Calculated properties

| Formula | System | Method | Remark | Change in standard Gibbs free energy at 25 °C [kJ mol⁻¹] |
|---|---|---|---|---|
| aqueous conversion of [Fe(C10H12N2O8)]²⁻ (octahedral, quintet, ligand bound by 2 amine N and 4 carboxyl O) to [Fe(C10H12N2O8)(H2O)]²⁻ (octahedral, quintet, ligand bound by 2 amine N and 3 carboxyl O) | balanced by liquid water; ligand, in any protonation state: ethylenediaminetetraacetate | ωB97M-V/SMD//B3LYP-D4 with 12 explicit outer waters and a learned potential's vibrations | not checked against measurements; unsure by about 10 kJ/mol | 14.0 |
| aqueous conversion of [Ce(C3H3O4)(H2O)7]³⁺ (tricapped trigonal prismatic, singlet, ligand bound by 2 carboxyl O, protonated at carboxyl O) to [Ce(C3H3O4)(H2O)8]³⁺ (tricapped trigonal prismatic, singlet, ligand bound by 1 carboxyl O, protonated at carboxyl O) | balanced by liquid water; ligand, in any protonation state: malonate | LC-ωPBE-D3(BJ)/SMD//B3LYP-D4 with no outer waters | not checked against measurements | 10.5 |
| aqueous conversion of [Ce(C4H4O4)(H2O)8]⁺ (capped square antiprismatic, doublet, ligand bound by 1 carboxyl O) to [Ce(C4H4O4)(H2O)7]⁺ (dodecahedral, doublet, ligand bound by 1 carboxyl O) | balanced by liquid water; ligand, in any protonation state: succinate | ωB97M-V/SMD//B3LYP-D4 with no outer waters | not checked against measurements | 10.3 |
| aqueous conversion of [BaCl(H2O)7]⁺ (distorted dodecahedral, singlet) to [BaCl(H2O)6]⁺ (pentagonal bipyramidal, singlet) | balanced with H2O(l) | r²SCAN-D4/SMD//B3LYP-D4 with no outer waters | not checked against measurements | 8.6 |